Computed values

Calculations on an O-vacancy defect with NH added, near the a-SiO2/a-InGaZnO4 heterointerface (1.3 Å into the amorphous InGaZnO4 from interface 1) with HSE06 (remark: one site in one model; a metastable level; the passivant doesn't stay bonded at the defect; includes a wider rearrangement of the stack; this method missed its lab check) yield a (+3/+2) charge transition level above the VBM of amorphous InGaZnO4 of 1.23 eV and a (+2/+1) charge transition level above the VBM of amorphous InGaZnO4 of 1.47 eV.
Calculations on an O vacancy near the interface of amorphous Al2O3 on amorphous InGaZnO4 (6.6 Å into the amorphous InGaZnO4 from interface 2) with TASK (remark: one site in one model; the glass itself may hold the carrier; includes a wider rearrangement of the stack; a lower structure may be missing; the same calculation in HSE06 missed its lab check) yield a (+2/0) charge transition level above the VBM of amorphous InGaZnO4 of 1.94 eV.